First-principles data

the gas-phase dissociative ionization e⁻ + RhCp(OH2) → RhCp + H2O⁺ + 2 e⁻ by B2GP-PLYP-D3(BJ)//ωB97X-D3(BJ) (remark: not checked against measurements) -> minimum energy thermochemically required for the reaction at 0 K 13.05 eV